{"formula": "orthorhombic ordered Cd0.2Hg0.4Zn0.4Se", "sg": "Imm2", "case": "(100) slab, 4.2 Å thin film", "xc": "r2SCAN meta-GGA", "valence band maximum below the vacuum level [eV]": 5.51}
{"formula": "Pt2NiCu3", "sg": "C2/m", "case": "(100) surface, 11.7 Å film", "xc": "r2SCAN meta-GGA", "remark": "doubtful: the average over energy may be far from the value at the Fermi level itself, and can even change the other way", "DOS near EF (about ±0.2 eV) [states/eV per atom]": 0.634}
{"formula": "D022 titanium trialuminide", "sg": "I4/mmm", "xc": "rev-vdW-DF2", "DOS near EF (about ±0.4 eV) [states/eV per atom]": 0.466}
{"formula": "ordered MoS0.5Te1.5", "case": "Se-on-Te substitution (SeTe) (site 2 of 3) in a sheet, 1 out of 18", "xc": "DFT (PBEsol)", "remark": "doubtful", "electron affinity [eV]": 4.11}
{"formula": "Mo2SSeTe2", "sg": "C2/m", "case": "sheet, 1 layer", "xc": "rev-vdW-DF2", "remark": "doubtful", "electron affinity [eV]": 4.67}
{"formula": "monoclinic FeBi2F8", "sg": "C2/m", "case": "(100) slab, 9.3 Å thin film", "xc": "DFT (PBEsol)", "maximum spin magnetic moment on a single atom [μB]": 3.402}
{"formula": "La2Au4GaSi3", "sg": "P-4m2", "case": "Ge substituting for Si (4-fold site), 1 in 12", "xc": "MS-PBEl", "DOS near EF (about ±0.4 eV) [states/eV per atom]": 0.349}
{"formula": "orthorhombic ordered Cd0.25Zn0.75S0.75Se0.25", "sg": "Amm2", "xc": "RS-DDH", "calculated width of the largest electronic gap close to EF [eV]": 2.334, "calculated energy of the lowest unoccupied state relative to the highest occupied state [eV]": 2.334}
{"formula": "monoclinic Ru4Ir3RhCo6", "sg": "Pm", "xc": "PET-OMat-S (machine-learned potential)", "E_f [eV atom⁻¹]": 0.09}
{"formula": "orthorhombic ordered WGe0.5Si1.5", "sg": "Immm", "xc": "HSE06 hybrid DFT", "DOS near EF (about ±0.4 eV) [states/eV per atom]": 0.078}
{"formula": "monoclinic In6NPAs4", "sg": "Pm", "case": "neutral vacancy on the As sublattice (VAs) (site 2 of 4), 24-atom host supercell, chemical potentials taken from the elemental phases", "xc": "DFT-LDA", "remark": "doubtful: it includes the strain energy of another functional's geometry", "defect formation energy [eV]": 2.19}
{"formula": "tetragonal ScNbPd6", "sg": "P4/mmm", "case": "neutral vacancy on the Nb sublattice (VNb), 32 atoms per supercell", "xc": "rMS-RPBEl", "DOS near EF (about ±0.4 eV) [states/eV per atom]": 0.546}
{"formula": "tetragonal ordered Cs0.5K0.5CaSb", "sg": "P4mm", "xc": "HSE06 hybrid DFT", "calculated E_gap [eV]": 2.08}
{"formula": "CaLa3Pt8", "sg": "R3m", "case": "neutral Pt vacancy (site 2 of 4), 48-atom cell", "xc": "HSE06 hybrid DFT", "DOS near EF (about ±0.4 eV) [states/eV per atom]": 0.421}
{"formula": "monoclinic CsNaHgS2", "sg": "C2/m", "case": "neutral interstitial H (H_{i}), 30 atoms per supercell", "xc": "DFT (PBEsol)", "total magnetic moment per cell [μB]": 1, "maximum spin magnetic moment on a single atom [μB]": 0.236}
{"formula": "tetragonal BaGa4", "sg": "I4/mmm", "case": "Ge-on-Ga substitution (GeGa) (4-fold site), 1 out of 20", "xc": "HSE06 hybrid DFT", "DOS near EF (about ±0.4 eV) [states/eV per atom]": 0.217}
{"formula": "monoclinic In5GaAsPSb4", "sg": "Cm", "xc": "PET-MAD-S 1.6 (machine-learned potential)", "longitudinal acoustic velocity (polycrystalline average) [km/s]": 3.805, "shear sound speed (polycrystalline) [km/s]": 2.072, "Debye temperature from elastic constants [K]": 218.8}
{"formula": "3R-silver aluminum oxide", "case": "Mo-on-Al substitution (MoAl), 1 out of 7", "xc": "TASK", "total magnetic moment per cell [μB]": 3, "maximum spin magnetic moment on a single atom [μB]": 2.508}
{"formula": "tetragonal CsAgBr3", "sg": "I4/mmm", "xc": "PET-OMat-S (machine-learned potential)", "average volume per atom [Å³/atom]": 35.1}
{"formula": "tetragonal Sc5Co4Pd", "sg": "P4/mmm", "xc": "r2SCAN meta-GGA", "average volume per atom [Å³/atom]": 15.5}
{"formula": "orthorhombic ordered Ga0.625Al0.375As0.125Sb0.875", "sg": "Pmm2", "case": "neutral Ga-on-Al antisite defect (GaAl) (site 3 of 3), 32-atom host supercell, chemical potentials taken from the elemental phases", "xc": "r2SCAN meta-GGA", "defect formation energy [eV]": 0.23}
{"formula": "triclinic Cd6TeSe5", "sg": "P1", "xc": "DFT-LDA", "remark": "doubtful: it includes the strain energy of another functional's geometry", "CdTe–CdSe mixing energy (P3121 endmembers as reference) [meV per atom]": 7.958}
{"formula": "EuFCl", "sg": "P4/nmm", "case": "(100) surface, 4.0 Å film", "xc": "HSEsol", "maximum spin magnetic moment on a single atom [μB]": 6.736}
{"formula": "orthorhombic Mg8AuAl2", "sg": "Immm", "case": "(001) slab, 7.1 Å thin film", "xc": "HSE06 hybrid DFT", "work function Φ [eV]": 3.99}